OH-terminated amorphous HfO2 (6.7 OH nm⁻²), reaction [C2H5O]* + Hf(NEtMe)4 → NEtMe* + [C2H5O]Hf(NEtMe)3 (Hf(NEtMe)4 = tetrakis(ethylmethylamido)hafnium) at a full inhibitor layer of ethanol (bound by EtOH + OH* → C2H5O* + H2O; 5.9 per nm²), less one molecule per cell,, cell footprint 1.19 nm², gas pressure set to 10 Pa; transition-state theory on ωB97M-V//r2SCAN+rVV10 (remark: not checked against measurements; one patch of a glass that a learned potential made; the separated products may be too high; with estimated vibrations); Arrhenius activation energy of desorption of the gaseous product (250 °C) 0.93 eV; log10 of the rate constant of desorption of the gaseous product in s⁻¹ (250 °C) 10.5
methylated amorphous SiO2 (a model of SiOCH), with 2.8 Si-CH3 and 1.4 OH per nm², carrying the product of O-H* + Ru(dmpd)2 → O-Ru(dmpd)* + Hdmpd, reaction Ru(dmpd)* + H2 → RuH* + Hdmpd, cell footprint 1.45 nm², gas pressure set to 10 Pa; transition-state theory on rev-vdW-DF2//r2SCAN+rVV10 (remark: not checked against measurements; one patch of a glass that a learned potential made; the precursor's own reaction is doubtful; the slab may have a lower form); Arrhenius activation energy of desorption of the gaseous product (250 °C) 3.58 eV; log10 of the rate constant of desorption of the gaseous product in s⁻¹ (250 °C) -13.6